compound & system & theory & remark & result \\
\hline
gas-phase reaction Ir(EtCp)(C2H4)2 + NH3 → Ir(NH2)(C2H4)2 + EtCpH & - & CCSD(T)//PBE0-D3(BJ) & not checked against measurements; the saddle lies below the separated products; the barrier from the reactants' complex may be much higher & activation enthalpy at 298 K (one step, from separated reactants) 163.1 kJ/mol \\
gas-phase reaction SiCl3CH2CHCH2 → CH2CHCH2Cl + SiCl2 & - & CCSD(T)//PBE0-D3(BJ) & the same calculation in ωB97M-V missed its lab check on main-group barriers & activation enthalpy at 298 K (one step) 340.9 kJ/mol \\
gas-phase reaction Ni(acac)2 → Ni(acac)(CH3) + CH3C(O)CHCO & acac: acetylacetonate & optB88-vdW//PBE0-D3(BJ) & the same calculation in ωB97M-V missed its lab check on main-group barriers; the saddle lies below the separated products; a ground state's spin is unsure; a bond opens before this saddle, over an unknown barrier; the products need a change of spin & activation enthalpy at 298 K (one step) 160.8 kJ/mol \\
gas-phase reaction Si(CH3)3(N(CH3)2) + SiH3NHSiH3 → Si(CH3)3(N(SiH3)2) + HN(CH3)2 & second reactant: a molecular model of an imide bridge; surface modeled: silicon nitride & PBE0-D3(BJ)//ωB97X-D3(BJ) & not checked against measurements & activation enthalpy at 298 K (from separated reactants, singlet path) 94.6 kJ/mol \\
the gas-phase reaction SnMe3(NiPr2) → SnHMe3 + iPrN=CMe2 & - & ωB97M(2)//PBE0-D3(BJ) & not checked against measurements & activation enthalpy at 298 K (one step) 236.5 kJ/mol \\
gas-phase reaction CH3NHCH2CH2N(CH3)CH3 → CH3N(CH3)CHCH2 + CH3NH2 & - & rev-vdW-DF2//PBE0-D3(BJ) & the same calculation in ωB97M-V missed its lab check on main-group barriers & activation enthalpy at 298 K (one step) 238.3 kJ/mol \\
gas-phase reaction Ta(NtBu)H(NEtMe)2 → Ta(NtBu)(NEtMe) + HNEtMe & - & CCSD(T)//PBE0-D3(BJ) & not checked against measurements; the saddle lies below the separated products & activation enthalpy at 298 K (one step) 231.4 kJ/mol \\
the gas-phase silylation Al(CH3)2Cl + Si2H6 → Al(SiH3)(CH3)Cl + SiH3CH3 & - & r2SCAN-D4//ωB97X-D3(BJ) & not checked against measurements & activation enthalpy at 298 K (from separated reactants, singlet path) 120.2 kJ/mol \\
gas-phase reaction SnH2 → Sn + H2 & - & r2SCAN-D4//ωB97M-V & not checked against measurements; the products need a change of spin & activation enthalpy at 298 K (one step) 110.0 kJ/mol \\
gas-phase reaction SiEtF3 → SiHF3 + C2H4 & - & ωB97M-V//PBE0-D3(BJ) & not checked against measurements & activation enthalpy at 298 K (one step) 355.7 kJ/mol; Gibbs energy of activation at 298 K and 1 bar (one step) 359 kJ/mol; Gibbs energy of activation at 500 K and 1 bar (one step) 362 kJ/mol; Gibbs energy of activation at 700 K and 1 bar (one step) 364 kJ/mol \\
gas-phase reaction Rh(tfac)3 + H2 → RhH(tfac)2 + Htfac & tfac: trifluoroacetylacetonato & ωB97M(2)//PBE0-D3(BJ) & not checked against measurements; oxidative addition wasn't searched & activation enthalpy at 298 K (one step, from separated reactants) 157.5 kJ/mol \\
the gas-phase ligand exchange Si(CH3)3(N(CH3)2) + BH3 → SiH(CH3)2(N(CH3)2) + BH2CH3 & - & PW6B95-D3(BJ)//ωB97X-D3(BJ) & not checked against measurements & activation enthalpy at 298 K (from separated reactants, singlet path) 24.3 kJ/mol \\
protonolysis reaction TaF$_{5}$(g) + HCOOH(g) → Ta(HCOO)F$_{4}$(g) + HF(g) & - & PW6B95-D3(BJ)//ωB97X-D3(BJ) & the same calculation in ωB97M-V missed its lab check on activation energies; the saddle lies below the separated products & activation enthalpy at 298 K (from separated reactants, singlet path) -10.4 kJ/mol \\
gas-phase conversion of ZrF$_{4}$ to Zr(SiH$_{3}$)F$_{3}$ via silylation by Si$_{2}$H$_{6}$ with release of SiH$_{3}$F & - & r2SCAN-D4//ωB97X-D3(BJ) & not checked against measurements & activation enthalpy at 298 K (from separated reactants, singlet path) 128.5 kJ/mol \\
the gas-phase ligand exchange IrF6 + AlCl3 → IrClF5 + AlCl2F & - & PBE0-D3(BJ)//ωB97X-D3(BJ) & not checked against measurements; strong spin-orbit coupling is left out & activation enthalpy at 298 K (from separated reactants, quartet path) 43.5 kJ/mol \\
gas-phase conversion of CrO$_{2}$Cl$_{2}$ to CrO$_{2}$(SiH$_{3}$)Cl via silylation by SiH$_{4}$ with release of HCl & - & r2SCAN-D4//ωB97X-D3(BJ) & not checked against measurements; a lower saddle may exist & activation enthalpy at 298 K (from separated reactants, singlet path) 160.4 kJ/mol \\
formation of Pt(NH2)2Cl2(CO) from PtCl2(CO) and N2H4 by gas-phase oxidative addition & - & PBE0-D3(BJ)//ωB97X-D3(BJ) & the same calculation in ωB97M-V missed its lab check on activation energies; spin-contaminated & activation enthalpy at 298 K (from separated reactants, singlet path) 45.7 kJ/mol \\
protolytic ligand substitution of IrF$_{6}$(g) with (CH$_{3}$)$_{3}$CNH$_{2}$(g) that produces Ir((CH$_{3}$)$_{3}$CNH)F$_{5}$(g) and releases HF(g) & - & PW6B95-D3(BJ)//ωB97X-D3(BJ) & the same calculation in ωB97M-V missed its lab check on activation energies; strong spin-orbit coupling is left out & activation enthalpy at 298 K (from separated reactants, quartet path) 42.5 kJ/mol \\
gas-phase reaction CH3CH2OH + cyclo[CH2SiH2CH2SiH2] → CH3CH2OSiH2CH2SiH2CH3 & second reactant: a molecular model of a carbosilane ring of two Si; surface modeled: a low-k organosilicate & ωB97M-V//ωB97X-D3(BJ) & not checked against measurements & activation enthalpy at 298 K (from separated reactants, singlet path) 105.4 kJ/mol \\
protonolysis reaction Zn(CH$_{3}$)$_{2}$(g) + HCl(g) → Zn(CH$_{3}$)Cl(g) + CH$_{4}$(g) & - & r2SCAN-D4//ωB97X-D3(BJ) & the same calculation in ωB97M-V missed its lab check on activation energies & activation enthalpy at 298 K (from separated reactants, singlet path) 10.1 kJ/mol \\
gas-phase reaction ZnHCl → Zn + HCl & - & PBE0-D3(BJ) & not checked against measurements & activation enthalpy at 298 K (one step) 272.4 kJ/mol; activation entropy at 298 K and 1 bar (one step) 20 J/(mol K) \\
gas-phase reaction Sn(OEt)2 → SnH(OEt) + MeCHO & - & ωB97M-V//PBE0-D3(BJ) & not checked against measurements; the saddle lies below the separated products & activation enthalpy at 298 K (one step) 123.6 kJ/mol; Gibbs energy of activation at 298 K and 1 bar (one step) 125 kJ/mol; Gibbs energy of activation at 500 K and 1 bar (one step) 125 kJ/mol; Gibbs energy of activation at 700 K and 1 bar (one step) 124 kJ/mol \\
the gas-phase reaction MoI4 + NH3 → MoI3(NH2) + HI & - & ωB97M(2)//PBE0-D3(BJ) & not checked against measurements; the barrier from the reactants' complex may be much higher & activation enthalpy at 298 K (one step, from separated reactants) 86.1 kJ/mol \\
gas-phase reaction PBr3 + NH3 → PBr2(NH2) + HBr & - & ωB97M(2)//PBE0-D3(BJ) & not checked against measurements; the barrier from the reactants' complex may be much higher & activation enthalpy at 298 K (one step, from separated reactants) 26.5 kJ/mol \\
gas-phase reaction PH2(OiPr) → PH3 + Me2CO & - & ωB97M(2)//PBE0-D3(BJ) & not checked against measurements & activation enthalpy at 298 K (one step) 309.6 kJ/mol \\
gas-phase reaction Zr(NEt2)4 + HF → ZrF(NEt2)3 + HNEt2 & - & r2SCAN-D4//PBE0-D3(BJ) & not checked against measurements; the reactants first form a complex; the barrier from the reactants' complex may be much higher & activation enthalpy at 298 K (one step, from separated reactants) -55.4 kJ/mol \\
gas-phase reaction SiF(CH3)3 → Si(CH2)(CH3)2 + HF & - & PBE0-D3(BJ) & the same calculation in ωB97M-V missed its lab check on main-group barriers; the saddle lies below the separated products & activation enthalpy at 298 K (one step) 329.1 kJ/mol; activation entropy at 298 K and 1 bar (one step) 11 J/(mol K) \\
the gas-phase reaction Al(CH3)2Br → Al(CH2)Br + CH4 & - & optB88-vdW//PBE0-D3(BJ) & the same calculation in ωB97M-V missed its lab check on main-group barriers & activation enthalpy at 298 K (one step) 307.2 kJ/mol \\
the gas-phase ligand exchange MoCp2Cl2 + AlH3 → MoHCp2Cl + AlH2Cl & - & PW6B95-D3(BJ)//ωB97X-D3(BJ) & not checked against measurements & activation enthalpy at 298 K (from separated reactants, singlet path) -6.4 kJ/mol \\
the gas-phase reaction Ru(tmm)(CO)2 + Si(NH2)(OSiH3)3 → RuH(NHSi(OSiH3)3)(tmm)(CO)2 & second reactant: a molecular model of an amino group on oxide; surface modeled: silicon oxynitride; tmm: trimethylenemethane & PBE0-D3(BJ)//ωB97X-D3(BJ) & not checked against measurements; the saddle lies below the product & activation enthalpy at 298 K (from separated reactants, singlet path) 65.3 kJ/mol \\
gas-phase reaction Ti(nPr)Cl3 → TiHCl3 + propene & - & r2SCAN-D4//PBE0-D3(BJ) & not checked against measurements; the saddle lies below the separated products & activation enthalpy at 298 K (one step) 126.5 kJ/mol \\
the gas-phase reaction CoCl2(tmeda) + H2 → CoHCl(tmeda) + HCl & tmeda: tetramethylethylenediamine & CCSD(T)//ωB97M-V & not checked against measurements; the saddle lies below the separated products; oxidative addition wasn't searched & activation enthalpy at 298 K (one step, from separated reactants) 122.0 kJ/mol \\